wz-ZnO with La and compensating vacancies on 8.33% and 4.17% of the cation lattice sites, respectively, stress-free, Zn$_{42}$La$_{4}$O$_{48}$ SQS supercell, one configuration
functional: r²SCAN+rVV10
remark: not checked against measurements
cell parameter a: 3.243 Å
c-axis lattice constant: 5.290 Å

hydroxylated monoclinic ZrO2(-111), with 4.5 bridging OH per nm², reaction O-H* + HfCl4 → O-HfCl3* + HCl at a full inhibitor layer of (dimethylamino)trimethylsilane (bound by SiMe3(NMe2) + H* → SiC3H9* + C2H7N; 3.0 per nm²), less one molecule per cell,, 1.33 nm² cell
functional: r²SCAN+rVV10
net Bader charge of the reacting H atom at the TS: 0.44 e
net Bader charge of the reacting Hf atom at the TS: 2.58 e
net Bader charge of the reacting Cl atom at the TS: -0.52 e

rutile tin dioxide (space group #136), Ta dopant on a Sn site, defects of charge +1 at 1×10²⁰ cm⁻³, no scattering by free electrons or holes, mean over crystal directions
functional: r²SCAN + T-matrix and Boltzmann transport
remark: this method missed its lab check on dopants that give free carriers; the defect's scattering is probably a little low
lattice thermal conductivity κ$_{L}$ at room temperature for a boundary mean free path of 20 nm: 10.7 W/m-K
lattice thermal conductivity κ$_{L}$ at room temperature for a boundary mean free path of 100 nm: 19.1 W/m-K
lattice thermal conductivity κ$_{L}$ at room temperature for a boundary mean free path of 1000 nm: 29.2 W/m-K

amorphous form of In$_{2}$O$_{3}$, H atom (of a hydroxyl; nearest O at 0.978 and 2.04 Å; its O has In at 2.16 Å (which has 5 O), In at 2.43 Å (6 O), In at 2.44 Å (6 O)) at interstitial H (charge -1; as a hydroxyl; nearest metals In at 2.7 Å, In at 2.7 Å, In at 2.8 Å, In at 3.0 Å and In at 3.1 Å)
functional: LAK on r²SCAN geometries
remark: such values missed their lab check, which had only other elements; a learned potential made the glass; it may ionize in a larger cell; metals trap two of the electrons, and in HSE06 such forms are almost never as stable as charge +1
electric quadrupole coupling constant C_Q of the ²H nucleus: 0.255 MHz
quadrupolar asymmetry parameter η$_{Q}$: 0.05

α-aluminum oxide (space group #167), P dopant on an O site, charge 0, spin 1/2, about C2 symmetry, nucleus: P with 4 Al at 2.12 to 2.24 Å, part of the defect and with the most spin
functional: DD-PBE0 on HSE06 geometries
remark: the isotropic part lacks core polarization
isotropic ³¹P hyperfine coupling constant: 102 MHz
dipolar ³¹P hyperfine coupling T (A∥ = A$_{iso}$ + 2T): 272 MHz

clean (111) facet of Cu$_{2}$O, ordered monolayer of the alcohol C10H5F17O (R-OH → RO* + H*, R = 1H,1H,2H,2H-perfluorodecyl, H* on a surface anion)
functional: BEEF-vdW on rev-vdW-DF2 geometries
remark: this kind of calculation missed its lab check; a non-stoichiometric surface may be more stable; at one density or more, protons moved, so the layer isn't quite the equation's product; at one density or more, includes a rearrangement of the surface; at one density or more, the reference surface relaxed to a lower form
grafting density giving the lowest per-molecule energy (of 1.61, 2.15 and 3.23): 3.23 molecules/nm²

splitting of adsorbed MoOBr$_{4}$ into adsorbed MoOBr$_{3}$ and one bromine adatom on the silicon-terminated (10$\bar{1}$1) plane of hexagonal MoSi$_{2}$
functional: harmonic transition-state theory on optB88-vdW//rev-vdW-DF2
remark: the same calculation in rev-vdW-DF2 missed its lab check on barriers; the surface itself rearranges
log₁₀ of the forward rate constant k$_{f}$ (s⁻¹) at 200 °C: 11.9
log₁₀ of the forward rate constant k$_{f}$ (s⁻¹) at 300 °C: 12.0
log₁₀ of the forward rate constant k$_{f}$ (s⁻¹) at 400 °C: 12.1
log10 of the backward rate constant in site⁻¹ s⁻¹ at 300 °C and unit coverages: 2.2
log10 of the reaction probability per gas-surface collision at 300 °C: 0.0

PtAl (space group P213), free-standing 1.69 nm thick (111) film, 24 atomic layers, unlike faces with the top one Pt-terminated and cut 0.87 Å above the next Al layer
functional: PBEsol on rescaled r²SCAN geometries
remark: not checked against measurements
E − E$_{bulk}$ per atom at 0 K: 0.228 eV/atom
surface excess energy based on nominal area at 0 K: 2.13 J m-2

Si (silicon) (space group #227), substitutional In on the Si site at the (111) intrinsic stacking fault, q = 0, including its carrier, as in heavily doped material
functional: r²SCAN (VASP)
relaxation volume at a bulk-like site far from the fault plane: 11.2 Å3

clean Si0.75Ge0.25(001)-2×1, band of the Si-H stretch of SiH2 bonded to two Si (2 modes per cell) at the reacting site after the step Si2H6(g) → Si2H5* + H* (at the two atoms of one dimer (bare Si and bare Si)), cell area 2.4 nm²
functional: r²SCAN+rVV10
remark: the product may have lower forms
mean harmonic wavenumber weighted by IR intensity: 2182 cm⁻¹
0→1 transition wavenumber (Morse oscillator estimate): 2104 cm⁻¹
harmonic frequency with H replaced by D: 1567 cm⁻¹

gas-phase electron-impact dissociative ionization e + AsO$_{2}$Cl → AsOCl⁺ + O + 2e
functional: r²SCAN-D4//ωB97X-D3(BJ)
remark: not checked against measurements
thermodynamic energy threshold E$_{thr}$ at 0 K: 13.56 eV

hexagonal HfRuP
functional: RPBE + Boltzmann transport
remark: the same calculation in r2SCAN missed its lab check; the phonons aren't converged; the lattice has imaginary phonons at 295 K in one or more functionals; the mean free path is too short for Boltzmann transport to be reliable
a-axis phonon-limited resistivity at 295 K: 662 μΩ·cm
ρ$_{c}$(295 K), phonon-limited: 115 μΩ·cm
average electrical resistivity over crystal directions at 295 K, phonon scattering only: 256 μΩ·cm

cleavage of the AlCl–NiPr$_{2}$ bond in gas-phase AlCl(NiPr$_{2}$)
functional: PBE0-D3(BJ)//ωB97X-D3(BJ)
remark: not checked against measurements
0 K bond dissociation energy: 1.87 eV

Zn-Si co-doped h-BN-like Al$_{0.75}$Sc$_{0.25}$N (8.33% Zn, 8.33% Si of cation sites), constrained to be planar, stress-free, Al$_{28}$Sc$_{12}$Si$_{4}$Zn$_{4}$N$_{48}$ SQS supercell, one configuration
functional: PBEsol
remark: not checked against measurements
relative energy (wurtzite phase = 0): 114.2 meV per formula unit

the gas-phase silylation SiH3Cl + SiH4 → Si2H6 + HCl
functional: PW6B95-D3(BJ)//ωB97X-D3(BJ)
remark: not checked against measurements
H(TS) − H(separated reactants) at 298 K on the singlet (S = 0) surface: 230.6 kJ/mol

adsorbed CN on the Co/Si-terminated (110) surface of CoSi$_{2}$, surface cell area 1.21 nm²
functional: RPBE//rev-vdW-DF2
remark: not checked against measurements
mean energy of formation per adspecies at a surface density of 0.8 nm⁻², relative to CH$_{4}$(g), NH$_{3}$(g) and H$_{2}$(g): 2.98 eV
mean energy of formation per adspecies at a surface density of 3.3 nm⁻², relative to CH$_{4}$(g), NH$_{3}$(g) and H$_{2}$(g): 3.02 eV
mean energy of formation per adspecies at a surface density of 4.9 nm⁻², relative to CH$_{4}$(g), NH$_{3}$(g) and H$_{2}$(g): 2.96 eV
mean energy of formation per adspecies at a surface density of 6.6 nm⁻², relative to CH$_{4}$(g), NH$_{3}$(g) and H$_{2}$(g): 3.11 eV
mean energy of formation per adspecies at a surface density of 8.2 nm⁻², relative to CH$_{4}$(g), NH$_{3}$(g) and H$_{2}$(g): 3.23 eV
mean energy of formation per adspecies at a surface density of 9.9 nm⁻², relative to CH$_{4}$(g), NH$_{3}$(g) and H$_{2}$(g): 3.36 eV